reaction HfHCpN* → HfH(Cp)* + N* on Hf/N-terminated HfN(100) / harmonic transition-state theory on r²SCAN+rVV10//rev-vdW-DF2 (remark: the same calculation in rev-vdW-DF2 missed its lab check on barriers) / lg(k_fwd/s⁻¹) at 200 °C: -18.0 / lg(k_fwd/s⁻¹) at 300 °C: -12.6 / lg(k_fwd/s⁻¹) at 400 °C: -8.8 / log10 k_b (s⁻¹ per site, unit coverages) at 300 °C: 8.8
the reaction Ti(CH3CH(CH3)O)2* → Ti(CH3CH(CH2)O)(CH3CH(CH3)O)* + H* on Si/Ti-terminated Ti5Si3(0001) / harmonic transition-state theory on RPBE//rev-vdW-DF2 (remark: the program warned about an electronic state) / lg(k_fwd/s⁻¹) at 200 °C: 4.7 / lg(k_fwd/s⁻¹) at 300 °C: 6.0 / lg(k_fwd/s⁻¹) at 400 °C: 6.9 / log10 k_b (s⁻¹ per site, unit coverages) at 300 °C: -2.9
H loss from adsorbed AlH(CH3)2 to give Al(CH3)2* and H* on the Al/Co termination of CoAl(110) after preadsorption of 6.6 CO/nm², simulation cell of 0.91 nm² in the surface plane / harmonic transition-state theory on optB88-vdW//rev-vdW-DF2 (remark: the same calculation in rev-vdW-DF2 missed its lab check on clean surfaces' barriers; only an estimate, as no saddle converged) / lg(k_fwd/s⁻¹) at 200 °C: 10.2 / lg(k_fwd/s⁻¹) at 300 °C: 10.6 / lg(k_fwd/s⁻¹) at 400 °C: 10.9 / log10 k_b (s⁻¹ per site, unit coverages) at 300 °C: 7.8 / log10 of the unblocked reaction probability per gas-surface encounter at 300 °C (no blocking by the layer): 0.0
reaction HI* → H* + I* on Rh(111) precovered with 1.9 acac per nm², 1.57 nm² cell, acac: acetylacetonate / harmonic transition-state theory on optB88-vdW//rev-vdW-DF2 (remark: the same calculation in rev-vdW-DF2 missed its lab check on clean surfaces' barriers; the saddle is mainly another motion than the bond's breaking) / lg(k_fwd/s⁻¹) at 200 °C: 12.4 / lg(k_fwd/s⁻¹) at 300 °C: 12.5 / lg(k_fwd/s⁻¹) at 400 °C: 12.5 / log10 k_b (s⁻¹ per site, unit coverages) at 300 °C: -3.1
reaction Ir(CH2CHCH2)3* + O* → Ir(CH2CHCH2)2(CH2CCH2)* + OH* on Ir(211) precovered with 7.7 O per nm², simulation cell of 1.82 nm² in the surface plane / harmonic transition-state theory on rev-vdW-DF2 (remark: this method missed its lab check on clean surfaces' barriers; the surface itself rearranges; the layer rearranges into a higher form than its reference, and a lower one may exist; may be too fast, as any rise to the separated fragments isn't counted) / log10 of the forward rate constant in s⁻¹ at 200 °C, per site at unit coverages: 3.7 / log10 of the forward rate constant in s⁻¹ at 300 °C, per site at unit coverages: 5.0 / log10 of the forward rate constant in s⁻¹ at 400 °C, per site at unit coverages: 5.9
reaction MoH2(EtCp)2* → MoH(EtCp)2* + H* on Mo(110) precovered with 1.7 (EtCp) per nm², simulation cell of 1.75 nm² in the surface plane / harmonic transition-state theory on RPBE//rev-vdW-DF2 (remark: an adsorbate's ring lies on the surface, and has nearly left its metal; may be too fast, as any rise to the separated fragments isn't counted) / lg(k_fwd/s⁻¹) at 200 °C: 12.0 / lg(k_fwd/s⁻¹) at 300 °C: 12.2 / lg(k_fwd/s⁻¹) at 400 °C: 12.3
Nb(CH3)3Cl2* → Nb(CH3)3Cl* + Cl* step on NbSi2(10-12) with Si termination and 7.8 Cl per nm² preadsorbed, simulation cell of 1.53 nm² in the surface plane / harmonic transition-state theory on rev-vdW-DF2 (remark: this method missed its lab check on clean surfaces' barriers; the surface itself rearranges; an adsorbed state may be short-lived; the layer has a lower arrangement that the search missed; the layer rearranges into a higher form than its reference, and a lower one may exist; may be too fast, as any rise to the separated fragments isn't counted) / lg(k_fwd/s⁻¹) at 200 °C: -26.5 / lg(k_fwd/s⁻¹) at 300 °C: -20.4 / lg(k_fwd/s⁻¹) at 400 °C: -16.0
CoH(PF3)4* + H* → Co(PF3)4* + H2* step on the (100) surface of CoSi, Co/Si-terminated and precovered with 10.2 H per nm², simulation cell of 1.56 nm² in the surface plane / harmonic transition-state theory on optB88-vdW//rev-vdW-DF2 (remark: the same calculation in rev-vdW-DF2 missed its lab check on clean surfaces' barriers; may be too fast, as any rise to the separated fragments isn't counted) / log10 of the forward rate constant in s⁻¹ at 200 °C, per site at unit coverages: 7.3 / log10 of the forward rate constant in s⁻¹ at 300 °C, per site at unit coverages: 8.2 / log10 of the forward rate constant in s⁻¹ at 400 °C, per site at unit coverages: 8.9
the reaction AlCl3* + CuI* → AlCl3I* + Cu* on Al/Cu-terminated η2-CuAl(001) (axes b < c < a) / harmonic transition-state theory on optB88-vdW//rev-vdW-DF2 (remark: the same calculation in rev-vdW-DF2 missed its lab check on barriers; the barrier may be too low, as DFT didn't follow the whole path) / log10 of the forward rate constant in s⁻¹ at 200 °C, per site at unit coverages: -3.6 / log10 of the forward rate constant in s⁻¹ at 300 °C, per site at unit coverages: -0.8 / log10 of the forward rate constant in s⁻¹ at 400 °C, per site at unit coverages: 1.2 / log10 k_b (s⁻¹ per site, unit coverages) at 300 °C: 4.7
the reaction Al(N(CH3)2)3Br* → Al(N(CH3)2)2Br* + N(CH3)2* on Al-terminated D023-ZrAl3(110) / harmonic transition-state theory on r²SCAN+rVV10//rev-vdW-DF2 (remark: the same calculation in rev-vdW-DF2 missed its lab check on barriers) / lg(k_fwd/s⁻¹) at 200 °C: 8.9 / lg(k_fwd/s⁻¹) at 300 °C: 9.6 / lg(k_fwd/s⁻¹) at 400 °C: 10.0 / log10 k_b (s⁻¹ per site, unit coverages) at 300 °C: -2.7
reaction Co(acac)2* → Co(CH3C(O)CHC(CH2)O)(acac)* + H* on Si-terminated CoSi2(111) precovered with 4.0 CH3 per nm², 1.49 nm² cell, acac: acetylacetonate / harmonic transition-state theory on optB88-vdW//rev-vdW-DF2 (remark: the same calculation in rev-vdW-DF2 missed its lab check on clean surfaces' barriers; the surface itself rearranges; may be too fast, as any rise to the separated fragments isn't counted) / lg(k_fwd/s⁻¹) at 200 °C: 10.3 / lg(k_fwd/s⁻¹) at 300 °C: 11.0 / lg(k_fwd/s⁻¹) at 400 °C: 11.5 / log10 of the unblocked reaction probability per gas-surface encounter at 300 °C (no blocking by the layer): 0.0
elementary step SiHCl3* → SiHCl2* + Cl* on the Si termination of TaSi2(10-12) at 6.5 nm⁻² I precoverage, simulation cell of 1.53 nm² in the surface plane / harmonic transition-state theory on RPBE//rev-vdW-DF2 (remark: the surface itself rearranges; an adsorbed state may be short-lived; the layer rearranges into a higher form than its reference, and a lower one may exist; the search may have missed a lower arrangement of the layer; the reactant is unbound in this method, so this means little) / lg(k_fwd/s⁻¹) at 200 °C: -29.1 / lg(k_fwd/s⁻¹) at 300 °C: -22.0 / lg(k_fwd/s⁻¹) at 400 °C: -17.0
dissociation of SiH3Cl* into SiH3* and Cl* on the Si-terminated (112) surface of tetragonal WSi2 precovered with 14.5 Si/nm², simulation cell of 1.24 nm² in the surface plane / harmonic transition-state theory on r²SCAN+rVV10//rev-vdW-DF2 (remark: the same calculation in rev-vdW-DF2 missed its lab check on clean surfaces' barriers; the surface itself rearranges; the layer rearranges into a lower form than its reference; an adsorbed state may be short-lived; the search may have missed a lower arrangement of the layer) / lg(k_fwd/s⁻¹) at 200 °C: 5.7 / lg(k_fwd/s⁻¹) at 300 °C: 6.7 / lg(k_fwd/s⁻¹) at 400 °C: 7.5
the reaction Ni(CH2CHCH2)2* + H* → Ni(CH2CHCH2)* + CH3CHCH2* on Ni-terminated δ-Ni2Si(100) (axes b < a < c) / harmonic transition-state theory on RPBE//rev-vdW-DF2 (remark: the barrier may be far too high, as the path may not begin at the reactant's lowest pose) / log10 of the forward rate constant in s⁻¹ at 200 °C, per site at unit coverages: 3.8 / log10 of the forward rate constant in s⁻¹ at 300 °C, per site at unit coverages: 5.4 / log10 of the forward rate constant in s⁻¹ at 400 °C, per site at unit coverages: 6.5
the reaction cyclo[CH2CH2CH2CH2CH2CH]* → cyclo[CH2CH2CH2CH2CHCH]* + H* on Mo/Si-terminated tetragonal MoSi2(110) / harmonic transition-state theory on r²SCAN+rVV10//rev-vdW-DF2 (remark: the same calculation in rev-vdW-DF2 missed its lab check on barriers; the barrier may be too low, as DFT didn't follow the whole path) / lg(k_fwd/s⁻¹) at 200 °C: 6.4 / lg(k_fwd/s⁻¹) at 300 °C: 7.7 / lg(k_fwd/s⁻¹) at 400 °C: 8.5 / log10 k_b (s⁻¹ per site, unit coverages) at 300 °C: 4.2
SiH2Cl2* → SiH2Cl* + Cl* on Si-terminated C54-TiSi2(111) with preadsorbed CH3CH(CH3)O at 4.4 nm⁻², simulation cell of 1.36 nm² in the surface plane / harmonic transition-state theory on r²SCAN+rVV10//rev-vdW-DF2 (remark: the same calculation in rev-vdW-DF2 missed its lab check on clean surfaces' barriers; the surface itself rearranges; the layer rearranges into a lower form than its reference; an adsorbed state may be short-lived; the layer has a lower arrangement that the search missed; counts from the reactant's rearranged layer; the top may be too high, as its layer is in a higher form than the reactant's; the search may have missed a lower arrangement of the layer; getting through the layer probably has a higher barrier) / lg(k_fwd/s⁻¹) at 200 °C: -2.7 / lg(k_fwd/s⁻¹) at 300 °C: -0.4 / lg(k_fwd/s⁻¹) at 400 °C: 1.1